First-principles data

Task: estimate the PET-OMAD-S (machine-learned potential) result for MgGeN2 (space group No. 160).
Answer: average volume per atom 12.0 Å³/atom